Relaxed structures from a DFT study of these cases:
- tricarbonyl(trimethylenemethane)ruthenium adsorbed on a full inhibitor layer of butanal (bound by butanal → C4H7O* + ½ H2; 6.1 per nm²) on bare Co(0001)
- the reaction Ru(tmm)(CO)3 → C7H5O3Ru* + H* (by C-H scission; Ru(tmm)(CO)3 = tricarbonyl(trimethylenemethane)ruthenium) at a full inhibitor layer of butanal (bound by butanal → C4H7O* + ½ H2; 6.1 per nm²) on bare Co(0001)
- the reaction Ru(tmm)(CO)3 → Ru(tmm)(CO)2* + CO* (Ru(tmm)(CO)3 = tricarbonyl(trimethylenemethane)ruthenium) at a full inhibitor layer of butanal (bound by butanal → C4H7O* + ½ H2; 6.1 per nm²) on bare Co(0001)
- the reaction [C4H7O]* + Ru(tmm)(CO)3 → [C4H7O]Ru(tmm)(CO)2* + CO (Ru(tmm)(CO)3 = tricarbonyl(trimethylenemethane)ruthenium) at a full inhibitor layer of butanal (bound by butanal → C4H7O* + ½ H2; 6.1 per nm²) on bare Co(0001)
- tricarbonyl(trimethylenemethane)ruthenium adsorbed on a full inhibitor layer of butanal (bound by butanal → C4H7O* + ½ H2; 6.1 per nm²), less one molecule per cell, on bare Co(0001)
- the reaction Ru(tmm)(CO)3 → C7H5O3Ru* + H* (by C-H scission; Ru(tmm)(CO)3 = tricarbonyl(trimethylenemethane)ruthenium) at a full inhibitor layer of butanal (bound by butanal → C4H7O* + ½ H2; 6.1 per nm²), less one molecule per cell, on bare Co(0001)
- the reaction Ru(tmm)(CO)3 → Ru(tmm)(CO)2* + CO* (Ru(tmm)(CO)3 = tricarbonyl(trimethylenemethane)ruthenium) at a full inhibitor layer of butanal (bound by butanal → C4H7O* + ½ H2; 6.1 per nm²), less one molecule per cell, on bare Co(0001)
- the reaction [C4H7O]* + Ru(tmm)(CO)3 → [C4H7O]Ru(tmm)(CO)2* + CO (Ru(tmm)(CO)3 = tricarbonyl(trimethylenemethane)ruthenium) at a full inhibitor layer of butanal (bound by butanal → C4H7O* + ½ H2; 6.1 per nm²), less one molecule per cell, on bare Co(0001)

They can include metastable forms and reference structures, such as a clean host or a free molecule. Learned potentials proposed many of the starting structures, and made any amorphous part.

A slab (C32Co112H56O8, net moment 198.5 μB), relaxed in r2SCAN+rVV10 with the first 56 atoms held:
208
Lattice="13.0347 0 0 -6.5174 11.2884 0 0 0 25" pbc="T T F"
Co 3.724 0.537 6
Co 10.242 0.537 6
Co -0.466 1.344 6
Co 6.052 1.344 6
Co 1.862 2.15 6
Co 8.38 2.15 6
Co 4.19 2.957 6
Co 10.707 2.957 6
Co 0 3.763 6
Co 6.517 3.763 6
Co 2.328 4.569 6
Co 8.845 4.569 6
Co -1.862 5.375 6
Co 4.655 5.375 6
Co 0.465 6.182 6
Co 6.983 6.182 6
Co -3.724 6.988 6
Co 2.793 6.988 6
Co -1.397 7.794 6
Co 5.121 7.794 6
Co 0.931 8.601 6
Co 7.448 8.601 6
Co -3.259 9.407 6
Co 3.259 9.407 6
Co -0.931 10.213 6
Co 5.586 10.213 6
Co -5.121 11.02 6
Co 1.397 11.02 6
Co 5.121 0.269 8.001
Co 11.638 0.269 8.001
Co 0.931 1.075 8.001
Co 7.448 1.075 8.001
Co 3.259 1.881 8.001
Co 9.776 1.881 8.001
Co -0.931 2.688 8.001
Co 5.586 2.688 8.001
Co 1.397 3.494 8.001
Co 7.914 3.494 8.001
Co 3.724 4.3 8.001
Co 10.242 4.3 8.001
Co -0.465 5.107 8.001
Co 6.052 5.107 8.001
Co 1.862 5.913 8.001
Co 8.38 5.913 8.001
Co -2.328 6.719 8.001
Co 4.19 6.719 8.001
Co 0 7.526 8.001
Co 6.517 7.526 8.001
Co -4.19 8.332 8.001
Co 2.328 8.332 8.001
Co -1.862 9.138 8.001
Co 4.655 9.138 8.001
Co 0.466 9.945 8.001
Co 6.983 9.945 8.001
Co -3.724 10.751 8.001
Co 2.793 10.751 8.001
Co 3.726 0.55 10.022
Co 6.057 1.352 10.037
Co 10.703 2.965 10.04
Co 0.007 3.766 10.003
Co 0.464 6.163 10.038
Co 6.99 6.178 9.991
Co 5.111 7.796 10.047
Co 0.942 8.593 10.031
Co -0.904 10.211 10.022
Co 10.255 0.523 10.052
Co -0.46 1.35 10.089
Co 1.864 2.144 10.055
Co 8.379 2.178 10.071
Co 4.202 2.962 10.086
Co 6.527 3.781 10.115
Co 2.349 4.553 10.069
Co 8.826 4.588 10.102
Co -1.868 5.372 10.086
Co 4.638 5.375 10.075
Co -3.707 6.999 10.075
Co 2.804 6.999 10.075
Co -1.394 7.78 10.07
Co 7.473 8.614 10.056
Co -3.244 9.412 10.061
Co 3.257 9.426 10.103
Co 5.606 10.213 10.057
Co -5.105 11.035 10.094
Co 1.418 11.03 10.078
Co 5.129 0.245 11.918
Co 9.797 1.837 11.931
Co 1.847 5.891 11.928
Co 6.515 7.511 11.893
Co 7.45 1.05 11.997
Co 3.256 1.872 12.017
Co 5.642 2.626 12.025
Co -0.934 2.724 11.988
Co 1.365 3.479 12.005
Co 10.21 4.244 11.999
Co -0.481 5.091 12.021
Co 6.038 5.191 12.019
Co 8.322 5.983 12.023
Co 0.011 7.495 11.986
Co 2.317 8.294 12.023
Co 4.664 9.127 12.029
Co -1.841 9.154 11.962
Co 0.476 9.876 11.995
Co 7.004 9.926 12.027
Co -3.665 10.745 12.026
Co 11.648 0.22 12.076
Co 0.937 1.058 12.068
Co 3.716 4.303 12.099
Co -2.337 6.739 12.115
Co 4.21 6.745 12.096
Co -4.176 8.35 12.06
Co 7.931 3.419 12.188
Co 2.842 10.75 12.151
C 8.016 0.289 13.613
C 2.318 3.691 13.604
C -0.829 7.096 13.61
C -4.444 10.294 13.648
C -0.938 1.933 13.666
O 3.406 2.97 13.745
C 5.916 4.428 13.692
C 8.853 5.432 13.703
O -1.261 5.86 13.748
C 4.197 8.4 13.686
O 1.499 10.262 13.697
O -0.26 0.831 13.766
O 6.454 3.258 13.788
O 9.132 4.17 13.78
O 3.178 7.606 13.804
O -5.072 9.157 13.768
H -0.557 8.942 14.649
H 2.472 0.819 14.706
H 0.734 4.568 14.715
H 8.307 2.046 14.819
H 10.457 2.669 14.787
H -3.832 7.204 14.825
H 5.942 8.26 14.846
C 8.184 0.97 14.944
C 11.52 2.469 14.948
C 1.798 4.359 14.856
H 4.342 5.1 14.929
H 2.273 5.35 14.939
C -0.833 7.91 14.875
H 5.195 9.809 14.918
C -4.27 11.063 14.93
C 5.434 5.04 14.983
H 5.762 6.085 14.995
C 8.842 6.188 15.007
C 4.961 8.739 14.951
H -1.09 3.472 15.092
H -2.22 10.477 15.174
H 7.78 6.326 15.256
H -1.86 7.912 15.263
H 9.091 0.56 15.407
H 6.103 1.182 15.425
H -5.215 11.015 15.484
H 1.13 7.41 15.603
C 6.979 0.68 15.848
C -3.139 10.467 15.769
H 0.254 10.895 15.826
H -2.402 5.473 15.941
C 0.093 7.334 15.948
H 2.419 9.387 15.875
H 11.368 0.586 15.962
H 1.615 2.546 15.989
H -3.371 9.419 15.985
C 2.041 3.546 16.124
H -0.126 6.27 16.065
C 11.73 1.595 16.178
H 5.479 3.277 16.196
H 6.963 4.194 16.229
C 5.873 4.296 16.237
C 9.566 5.525 16.173
H 3.894 7.332 16.181
H 3.116 3.397 16.257
H 9.226 4.49 16.275
C 4.286 8.35 16.263
H -0.235 1.487 16.383
C 3.169 9.303 16.665
H 3.863 0.986 16.859
H 3.567 10.303 16.855
H 5.049 8.328 17.047
C -2.93 11.237 17.065
H 9.937 2.227 17.217
H 0.137 9.11 17.198
C 7.224 1.128 17.281
H 7.489 2.187 17.325
H 0.356 4.308 17.258
C -0.086 8.044 17.282
C 11.013 2.159 17.396
C 1.44 4.205 17.356
H -3.399 7.33 17.378
C 5.419 4.991 17.511
H 1.849 5.209 17.505
C 9.332 6.284 17.471
H -1.667 3.165 17.634
H 4.33 5.073 17.551
H 5.824 6.004 17.575
H -1.115 7.946 17.638
H 2.67 8.969 17.576
H 8.045 0.562 17.73
H 8.274 6.276 17.744
H -2.133 10.789 17.662
H -3.84 11.247 17.67
H 6.337 0.983 17.901
H 0.573 7.627 18.046
H 11.166 1.534 18.278
H 1.64 3.621 18.257
H -3.14 5.847 18.299
H 5.745 4.442 18.398

A slab (C32Co112H56O8, net moment 198.7 μB), relaxed in r2SCAN+rVV10 with the first 56 atoms held:
208
Lattice="13.0347 0 0 -6.5174 11.2884 0 0 0 25" pbc="T T F"
Co 3.724 0.537 6
Co 10.242 0.537 6
Co -0.466 1.344 6
Co 6.052 1.344 6
Co 1.862 2.15 6
Co 8.38 2.15 6
Co 4.19 2.957 6
Co 10.707 2.957 6
Co 0 3.763 6
Co 6.517 3.763 6
Co 2.328 4.569 6
Co 8.845 4.569 6
Co -1.862 5.375 6
Co 4.655 5.375 6
Co 0.465 6.182 6
Co 6.983 6.182 6
Co -3.724 6.988 6
Co 2.793 6.988 6
Co -1.397 7.794 6
Co 5.121 7.794 6
Co 0.931 8.601 6
Co 7.448 8.601 6
Co -3.259 9.407 6
Co 3.259 9.407 6
Co -0.931 10.213 6
Co 5.586 10.213 6
Co -5.121 11.02 6
Co 1.397 11.02 6
Co 5.121 0.269 8.001
Co 11.638 0.269 8.001
Co 0.931 1.075 8.001
Co 7.448 1.075 8.001
Co 3.259 1.881 8.001
Co 9.776 1.881 8.001
Co -0.931 2.688 8.001
Co 5.586 2.688 8.001
Co 1.397 3.494 8.001
Co 7.914 3.494 8.001
Co 3.724 4.3 8.001
Co 10.242 4.3 8.001
Co -0.465 5.107 8.001
Co 6.052 5.107 8.001
Co 1.862 5.913 8.001
Co 8.38 5.913 8.001
Co -2.328 6.719 8.001
Co 4.19 6.719 8.001
Co 0 7.526 8.001
Co 6.517 7.526 8.001
Co -4.19 8.332 8.001
Co 2.328 8.332 8.001
Co -1.862 9.138 8.001
Co 4.655 9.138 8.001
Co 0.466 9.945 8.001
Co 6.983 9.945 8.001
Co -3.724 10.751 8.001
Co 2.793 10.751 8.001
Co 3.729 0.527 10.018
Co 10.704 2.939 10.032
Co 4.205 2.965 10.017
Co 2.322 4.568 10.031
Co 4.653 5.384 10.022
Co 7.01 6.202 10.048
Co -1.376 7.783 10.045
Co -0.898 10.214 10.032
Co 5.585 10.218 9.998
Co -5.102 11.051 10.03
Co 10.262 0.545 10.086
Co -0.451 1.345 10.094
Co 6.052 1.368 10.054
Co 1.882 2.164 10.085
Co 8.389 2.168 10.094
Co 0.007 3.753 10.087
Co 6.519 3.779 10.081
Co 8.829 4.584 10.064
Co -1.871 5.375 10.051
Co 0.455 6.193 10.09
Co -3.728 7.011 10.107
Co 2.796 6.958 10.086
Co 5.141 7.783 10.079
Co 0.952 8.592 10.074
Co 7.465 8.619 10.073
Co -3.26 9.403 10.05
Co 3.265 9.393 10.07
Co 1.417 11.023 10.059
Co 5.103 0.263 11.926
Co 3.716 4.322 11.915
Co -1.851 9.162 11.931
Co 6.99 10.012 11.946
Co 11.684 0.241 12.034
Co 0.945 1.096 12.038
Co 7.396 1.087 11.989
Co 3.361 1.868 11.982
Co -1.013 2.646 12.041
Co 10.19 4.186 11.985
Co -0.464 5.059 12.005
Co 6.037 5.181 11.987
Co -2.328 6.828 12.032
Co 6.552 7.491 12.032
Co 0.009 7.595 12.045
Co 2.378 8.277 12.008
Co 4.716 9.149 12.002
Co 0.46 9.937 12.011
Co 2.866 10.69 12.032
Co -3.712 10.758 11.959
Co 9.71 1.793 12.122
Co 5.595 2.679 12.059
Co 1.378 3.465 12.085
Co 7.878 3.485 12.065
Co 1.777 5.83 12.06
Co 8.461 5.867 12.083
Co 4.186 6.716 12.079
Co -4.16 8.363 12.165
O -1.925 5.354 13.442
C -3.225 5.691 13.504
O 1.495 11.06 13.505
C 8.683 0.934 13.569
C -5.36 9.418 13.587
C 2.745 2.211 13.678
C 6.179 4.547 13.707
O 7.513 8.119 13.724
C 4.088 8.706 13.696
C 11.831 2.028 13.819
O 1.462 2.157 13.805
O 6.597 3.33 13.819
C 1.113 6.18 13.816
O 3.483 7.573 13.811
O 11.87 0.782 13.998
O 0.308 7.133 13.973
H -4.035 10.685 14.661
C -4.989 10.169 14.843
H 4.469 1.885 14.859
C 3.538 2.455 14.94
H 8.828 2.547 14.941
H 3.846 3.508 14.918
H -0.462 3.684 14.919
C 9.322 5.774 14.926
H 6.329 6.281 14.91
H 5.284 9.949 14.928
C 8.802 1.455 14.978
H 1.463 4.474 15.03
C 5.887 5.282 14.993
H 4.807 5.481 15.006
H 2.754 5.644 14.998
H 8.412 6.374 14.968
C 4.313 9.455 14.983
H 3.59 10.281 14.995
H -5.727 10.973 14.972
C -1.183 2.877 15.072
H 10.881 3.383 15.132
C 1.665 5.55 15.074
H 9.04 4.75 15.209
H 9.784 1.136 15.347
H 6.749 1.33 15.595
H -2.337 7.288 15.616
H -1.782 5.652 15.836
C 7.724 0.979 15.95
C -2.666 6.286 15.913
H -4.155 8.508 15.897
H 1.167 11.175 15.945
C -4.896 9.287 16.082
H 2.367 1.139 16.152
C 2.794 2.139 16.232
H 7.388 4.314 16.175
H 4.89 7.791 16.213
C 4.177 8.62 16.248
H 7.183 8.768 16.22
H 0.09 1.638 16.264
H 1.943 2.816 16.338
C 6.332 4.57 16.264
H 1.201 7.264 16.274
H 3.184 8.167 16.281
C -0.892 2.106 16.353
H 5.809 3.615 16.351
C 1.162 6.177 16.371
H 11.433 1.282 16.463
H 0.105 5.935 16.506
C -3.186 6.279 17.343
C -4.533 10.054 17.345
H -3.541 10.506 17.261
C 7.999 1.487 17.359
H 4.558 1.577 17.364
H 8.039 2.579 17.389
H 6.643 6.368 17.435
C 3.681 2.222 17.465
H -0.245 3.835 17.5
C 6.115 5.413 17.511
H 3.009 6.038 17.483
H 8.993 6.946 17.465
C 4.412 9.462 17.494
H 5.401 9.928 17.476
H -5.247 10.858 17.545
C -0.949 3.004 17.581
H 4.036 3.241 17.636
H 9.523 5.276 17.636
C 1.966 5.728 17.581
H 3.673 10.266 17.564
H 8.958 1.114 17.73
H -1.947 3.434 17.704
H 1.956 4.642 17.698
H 5.057 5.636 17.664
H -2.413 6.596 18.047
H 7.224 1.166 18.059
H -4.523 9.395 18.215
H 3.137 1.908 18.359
H 6.479 4.902 18.405
H 4.339 8.863 18.404
H -0.71 2.451 18.492
H 1.576 6.165 18.504

A slab (C39Co112H62O11Ru, net moment 196.7 μB), relaxed in r2SCAN+rVV10 with the first 56 atoms held:
225
Lattice="13.0347 0 0 -6.5174 11.2884 0 0 0 30" pbc="T T F"
Co 3.724 0.537 6
Co 10.242 0.537 6
Co -0.466 1.344 6
Co 6.052 1.344 6
Co 1.862 2.15 6
Co 8.38 2.15 6
Co 4.19 2.957 6
Co 10.707 2.957 6
Co 0 3.763 6
Co 6.517 3.763 6
Co 2.328 4.569 6
Co 8.845 4.569 6
Co -1.862 5.375 6
Co 4.655 5.375 6
Co 0.465 6.182 6
Co 6.983 6.182 6
Co -3.724 6.988 6
Co 2.793 6.988 6
Co -1.397 7.794 6
Co 5.121 7.794 6
Co 0.931 8.601 6
Co 7.448 8.601 6
Co -3.259 9.407 6
Co 3.259 9.407 6
Co -0.931 10.213 6
Co 5.586 10.213 6
Co -5.121 11.02 6
Co 1.397 11.02 6
Co 5.121 0.269 8.001
Co 11.638 0.269 8.001
Co 0.931 1.075 8.001
Co 7.448 1.075 8.001
Co 3.259 1.881 8.001
Co 9.776 1.881 8.001
Co -0.931 2.688 8.001
Co 5.586 2.688 8.001
Co 1.397 3.494 8.001
Co 7.914 3.494 8.001
Co 3.724 4.3 8.001
Co 10.242 4.3 8.001
Co -0.465 5.107 8.001
Co 6.052 5.107 8.001
Co 1.862 5.913 8.001
Co 8.38 5.913 8.001
Co -2.328 6.719 8.001
Co 4.19 6.719 8.001
Co 0 7.526 8.001
Co 6.517 7.526 8.001
Co -4.19 8.332 8.001
Co 2.328 8.332 8.001
Co -1.862 9.138 8.001
Co 4.655 9.138 8.001
Co 0.466 9.945 8.001
Co 6.983 9.945 8.001
Co -3.724 10.751 8.001
Co 2.793 10.751 8.001
Co 3.722 0.562 10.027
Co 6.062 1.374 10.011
Co 10.699 2.961 10.039
Co 0.001 3.748 10.038
Co 6.996 6.184 10.048
Co -3.24 9.402 10.012
Co -0.924 10.213 10.028
Co 5.606 10.225 10.01
Co -5.126 11.035 10.023
Co 10.253 0.535 10.077
Co -0.464 1.362 10.064
Co 8.391 2.135 10.095
Co 1.874 2.168 10.056
Co 4.202 2.949 10.071
Co 6.522 3.766 10.114
Co 2.345 4.601 10.086
Co 8.832 4.572 10.095
Co -1.849 5.372 10.052
Co 4.677 5.392 10.058
Co 0.504 6.172 10.068
Co -3.723 6.967 10.067
Co 2.81 7.001 10.097
Co -1.397 7.788 10.057
Co 5.145 7.8 10.066
Co 0.962 8.606 10.055
Co 7.45 8.606 10.062
Co 3.267 9.423 10.062
Co 1.386 11.015 10.08
Co -0.459 5.067 11.944
Co 0.043 7.547 11.933
Co -4.177 8.347 11.928
Co -3.741 10.739 11.905
Co 11.676 0.239 11.98
Co 5.124 0.293 11.956
Co 0.912 1.048 11.965
Co -0.972 2.67 12.03
Co 1.428 3.529 12.004
Co 7.909 3.462 12.043
Co 3.742 4.338 11.963
Co 10.26 4.314 11.979
Co -2.329 6.732 12.006
Co 4.219 6.746 12.03
Co 6.552 7.501 12.027
Co -1.868 9.157 11.987
Co 4.682 9.185 11.975
Co 0.427 9.91 12.013
Co 7.013 9.924 12.028
Co 2.747 10.799 12.017
Co 7.35 1.048 12.072
Co 9.809 1.936 12.1
Co 5.556 2.695 12.055
Co 6.062 5.121 12.076
Co 8.384 5.89 12.103
Co 2.371 8.387 12.061
Co 3.209 1.93 12.15
Co 1.829 5.922 12.187
C 3.85 0.64 13.261
O 8.803 0.661 13.603
C 8.401 1.93 13.572
C 3.97 8.73 13.644
C 2.14 2.384 13.685
O 3.441 7.544 13.707
C -1.698 8.445 13.691
C 11.708 1.977 13.803
C 5.515 4.593 13.803
C 9.137 5.613 13.836
C 7.165 9.28 13.8
O 11.559 0.731 13.9
O 1.193 1.543 13.86
O 10.018 4.716 13.889
O -0.218 5.196 13.896
C 0.902 5.764 13.855
O 5.315 3.352 13.96
O 6.891 8.062 13.964
O -1.793 7.33 14.142
Ru -1.096 10.243 14.316
O 3.65 0.163 14.388
H 3.166 3.974 14.711
C 0.548 9.641 14.747
H -4.557 10.546 14.834
C 7.999 2.474 14.917
C 2.436 3.2 14.923
H 8.09 3.561 14.913
H 5.892 6.398 14.882
C 4.179 9.448 14.945
H 5.147 9.937 14.906
H 6.924 2.277 15.001
H -0.446 3.511 14.959
C 5.364 5.457 15.031
H 1.638 7.333 15.031
C -5.535 10.098 15.016
H 3.48 10.288 14.962
H -6.2 10.968 15.012
C -1.194 2.735 15.094
H 4.305 5.747 15.055
H -3.997 7.318 15.058
H 10.924 3.321 15.202
H 1.49 3.695 15.165
C 1.411 6.283 15.176
C 8.825 6.253 15.168
H 7.751 6.207 15.345
O 1.511 9.363 15.329
H 2.384 5.828 15.38
H 8.683 0.767 16.028
H 5.158 0.925 15.989
H 3.907 2.132 16.039
C 5.854 0.097 16.092
C 8.721 1.855 16.114
H 9.774 2.105 16.069
C 2.855 2.387 16.149
H -2.347 5.736 16.085
H -0.476 6.608 16.119
H 3.171 7.964 16.147
H -2.941 9.746 16.056
H 6.87 0.435 16.233
H 2.306 1.444 16.169
H 4.903 7.913 16.245
C 4.053 8.594 16.2
C -1.903 9.436 16.161
H 11.54 0.969 16.304
H 0.148 1.56 16.265
C -0.894 1.883 16.322
H 6.803 4.511 16.324
C 5.745 4.776 16.344
C 9.626 5.653 16.319
H -1.821 8.365 16.33
H -4.825 8.564 16.346
H 5.204 3.832 16.433
H 9.423 4.58 16.373
C 0.464 6.103 16.352
C 7.476 9.37 16.356
H 0.216 5.046 16.475
H 6.511 8.886 16.5
C -1.071 10.301 17.015
C 2.64 3.153 17.444
H 3.141 4.123 17.422
H -4.283 10.764 17.443
H 7.076 2.117 17.522
C 8.151 2.297 17.458
H 6.072 6.569 17.528
C 3.985 9.448 17.457
H 3.08 10.062 17.451
H 4.844 10.118 17.541
C -5.268 10.298 17.529
C -1.137 2.633 17.628
H 1.579 3.335 17.625
H 8.316 3.362 17.64
C 5.477 5.653 17.559
H 4.428 5.953 17.616
C 1.052 6.663 17.639
H 1.227 7.738 17.556
H -6.008 11.098 17.597
H 10.844 2.894 17.749
H -0.572 3.565 17.672
C 9.325 6.293 17.666
H -3.451 7.355 17.675
H 2.002 6.181 17.886
H 8.267 6.208 17.926
C -0.545 10.011 18.208
H 8.63 1.748 18.272
H 3.035 2.596 18.297
H 3.959 8.826 18.355
H -0.844 2.028 18.489
H 5.726 5.124 18.482
H -3.135 5.809 18.459
H 0.373 6.504 18.48
H -5.287 9.746 18.471
H -0.816 9.103 18.735
H 0.175 10.671 18.679

A slab (C32Co112H56O8, net moment 199 μB), relaxed in r2SCAN+rVV10 with the first 56 atoms held:
208
Lattice="13.0347 0 0 -6.5174 11.2884 0 0 0 25" pbc="T T F"
Co 3.724 0.537 6
Co 10.242 0.537 6
Co -0.466 1.344 6
Co 6.052 1.344 6
Co 1.862 2.15 6
Co 8.38 2.15 6
Co 4.19 2.957 6
Co 10.707 2.957 6
Co 0 3.763 6
Co 6.517 3.763 6
Co 2.328 4.569 6
Co 8.845 4.569 6
Co -1.862 5.375 6
Co 4.655 5.375 6
Co 0.465 6.182 6
Co 6.983 6.182 6
Co -3.724 6.988 6
Co 2.793 6.988 6
Co -1.397 7.794 6
Co 5.121 7.794 6
Co 0.931 8.601 6
Co 7.448 8.601 6
Co -3.259 9.407 6
Co 3.259 9.407 6
Co -0.931 10.213 6
Co 5.586 10.213 6
Co -5.121 11.02 6
Co 1.397 11.02 6
Co 5.121 0.269 8.001
Co 11.638 0.269 8.001
Co 0.931 1.075 8.001
Co 7.448 1.075 8.001
Co 3.259 1.881 8.001
Co 9.776 1.881 8.001
Co -0.931 2.688 8.001
Co 5.586 2.688 8.001
Co 1.397 3.494 8.001
Co 7.914 3.494 8.001
Co 3.724 4.3 8.001
Co 10.242 4.3 8.001
Co -0.465 5.107 8.001
Co 6.052 5.107 8.001
Co 1.862 5.913 8.001
Co 8.38 5.913 8.001
Co -2.328 6.719 8.001
Co 4.19 6.719 8.001
Co 0 7.526 8.001
Co 6.517 7.526 8.001
Co -4.19 8.332 8.001
Co 2.328 8.332 8.001
Co -1.862 9.138 8.001
Co 4.655 9.138 8.001
Co 0.466 9.945 8.001
Co 6.983 9.945 8.001
Co -3.724 10.751 8.001
Co 2.793 10.751 8.001
Co 3.726 0.543 10.045
Co 6.062 1.348 10.049
Co 10.694 2.945 10.021
Co 4.658 5.373 10.021
Co 2.815 6.97 10.037
Co -1.393 7.77 10.004
Co 0.945 8.608 10.047
Co -3.251 9.395 10.023
Co -0.902 10.208 10.036
Co 5.584 10.202 10.018
Co 10.259 0.547 10.076
Co -0.448 1.354 10.081
Co 1.875 2.158 10.069
Co 8.396 2.173 10.109
Co 4.208 2.964 10.074
Co 0.012 3.771 10.054
Co 6.527 3.77 10.098
Co 2.341 4.582 10.086
Co 8.846 4.572 10.062
Co -1.843 5.372 10.067
Co 0.471 6.191 10.092
Co 6.996 6.187 10.067
Co -3.71 6.997 10.088
Co 5.146 7.788 10.079
Co 7.465 8.601 10.087
Co 3.27 9.399 10.051
Co -5.118 11.049 10.059
Co 1.42 11.025 10.052
Co 5.095 0.233 11.931
Co 2.338 8.296 11.928
Co -1.845 9.114 11.925
Co -3.714 10.707 11.944
Co 11.697 0.222 12.005
Co 7.418 1.078 11.992
Co 3.326 1.826 12.046
Co -0.993 2.707 11.99
Co 1.369 3.501 11.99
Co 10.292 4.249 12
Co 6.007 5.126 12.001
Co 8.382 5.918 11.997
Co 4.199 6.686 12.016
Co -0.018 7.607 12.011
Co 4.686 9.118 12.039
Co 0.456 9.942 12.01
Co 6.999 9.958 11.964
Co 2.901 10.678 12.026
Co 0.93 1.046 12.094
Co 9.754 1.783 12.114
Co 5.605 2.625 12.059
Co 7.91 3.463 12.12
Co 3.71 4.248 12.059
Co -0.447 5.084 12.078
Co 1.853 5.919 12.06
Co -2.312 6.697 12.05
Co 6.56 7.506 12.067
Co -4.13 8.333 12.114
C 8.797 0.88 13.549
O 1.516 11.063 13.501
O 2.079 2.385 13.644
C 2.946 3.373 13.563
C -2.865 5.799 13.601
C 0.812 6.978 13.578
C -5.185 9.386 13.559
C -0.772 2.052 13.7
C 6.379 4.522 13.718
O 9.217 4.896 13.67
O -0.355 0.836 13.796
O 6.617 3.253 13.804
O 0.644 5.682 13.754
O 7.672 8.098 13.783
C 4.548 8.478 13.785
O 4.316 7.256 13.988
H 1.915 8.618 14.392
H -4.42 11.208 14.372
H 3.815 4.923 14.726
C 1.447 7.692 14.746
H -2.729 9.305 14.711
C -4.674 10.203 14.724
H 5.34 10.206 14.763
H 9.229 2.437 14.94
H -0.184 3.639 14.919
C 3.416 3.921 14.888
H 7.237 6.063 14.853
C -2.259 6.199 14.925
H -1.953 7.243 14.851
C 9.02 1.364 14.961
C -0.899 2.811 14.993
H -1.883 3.293 15.007
C 6.463 5.302 14.999
H -1.324 5.634 15.02
C 4.702 9.355 15.009
H 5.546 5.89 15.089
H 2.241 7.044 15.14
H 4.265 3.287 15.181
H 3.701 9.78 15.187
H 9.938 0.872 15.313
H -5.514 10.339 15.42
H -0.263 8.76 15.508
C -3.478 9.599 15.458
H 7.001 1.636 15.632
H 1.528 4.543 15.684
H 7.601 0.006 15.841
H 4.008 0.195 15.885
C 7.878 1.057 15.931
C 0.484 8.048 15.878
C 2.383 3.945 16.01
H 8.945 6.487 15.993
H 6.164 8.174 16.042
H -3.785 8.689 15.979
C -3.141 5.966 16.142
H 0.351 1.574 16.223
H 2.02 2.932 16.197
H 7.7 3.99 16.154
H 9.649 4.903 16.218
H -0.052 7.149 16.188
H 11.697 1.151 16.296
C -0.654 2.004 16.261
H 5.998 3.675 16.334
C 6.731 4.483 16.253
C 5.187 8.619 16.255
C -2.865 10.601 16.426
H 4.51 7.787 16.468
H 1.826 9.498 16.786
H -2.013 10.173 16.96
H 3.334 5.559 17.098
C 1.233 8.625 17.072
H -3.594 10.935 17.17
C 2.972 4.543 17.28
H 5.98 10.361 17.283
C 8.273 1.371 17.367
C -2.481 6.44 17.429
H -2.244 7.507 17.383
H 8.569 2.417 17.483
C -0.829 2.859 17.506
H -0.143 3.711 17.496
C 6.689 5.334 17.515
H 7.408 6.155 17.471
H 1.92 7.886 17.493
C 5.279 9.541 17.462
H -1.846 3.257 17.567
H 3.818 3.954 17.643
H -1.548 5.903 17.616
H 9.12 0.756 17.685
H 5.701 5.777 17.655
H 4.306 9.985 17.693
H 0.547 8.935 17.863
H 7.447 1.183 18.056
H 2.231 4.591 18.08
H -3.134 6.279 18.29
H 5.618 9.001 18.348
H -0.64 2.288 18.417
H 6.916 4.738 18.403
